Calculated properties

aqueous cleavage of the Si-O bond of Si(OH)3-OAs(OH)2 (a cluster model of arsenic-doped oxide) by two HF, associative reaction path, 1 M etchant as a preformed complex, 3 added explicit waters by ωB97M-V/C-PCM//B3LYP-D4 (remark: this method missed its lab check; the change with temperature is unreliable) → log10 of the pseudo-first-order Eyring rate constant per bond in s⁻¹ at 80 °C and 1 mol/L preassociated etchant 3.3
α-cristobalite SiO2(101) with 4.9 single silanols per nm², loss peak (mostly the Si-O stretch of O bonded to Mg and Si; the higher in wavenumber of 2 such) in the infrared difference spectrum (after less before, reacting groups only, field normal to the surface, 20 cm-1 line width) of the step Mg-O-H* + Hf(NMe2)4 → Mg-O-Hf(NMe2)3* + HNMe2 (earlier: MgCp2 binds at O-H and loses Cp as CpH, then H2O replaces the grafted group's Cp with OH, releasing CpH), 1.6 nm² cell by r²SCAN+rVV10 (remark: not checked against measurements; other bonds also changed, which the equation doesn't show; the product may have lower forms) → IIR lost per cell (one line of equal height) 150 km/mol
Fe cluster of 4 atoms on β-Si3N4(10-10) carrying 4.5 NH2/nm² and 4.5 NH/nm², unreacted on the surface by HSE06+D3(BJ)//r²SCAN+rVV10 (remark: the same calculation in r2SCAN+rVV10 missed its lab check; an atom lies within the surface; rests on an intact structure that is metastable against reacting with the surface; the flat form may be barely stable, or a saddle; the flat form isn't level) → energy of the heaped or upright form relative to the flat-lying form -0.35 eV
reaction ZrCl4* + AlCl2* → AlCl3* + ZrCl3* on D0₂₃-structured ZrAl3(110) with Al termination by r²SCAN+rVV10//rev-vdW-DF2 (remark: the same calculation in rev-vdW-DF2 missed its lab check; close to its periodic image, so may depend on the cell's size) → ETS − EIS, with the reactants adsorbed separately as the initial state 0.58 eV